Calculated properties

| Compound | Space group | System | Method | Electron affinity [eV] |
|---|---|---|---|---|
| monoclinic CuAuCs2Se2 | C2/m | (010) face, 8.1 Å film | HSE06 | 2.27 |